DFT results

crystal & space group & theory & result \\
\hline
tetragonal La$_{2}$MgIr$_{5}$B$_{2}$ & P4/mbm & r2SCAN & real part of the relative permittivity at 633 nm 5.5; dielectric loss factor ε″ at 633 nm wavelength 21 \\
rhombohedral FeGaV$_{3}$Se$_{8}$ & R3m & r2SCAN & cell volume per atom 20.7 Å³ per atom \\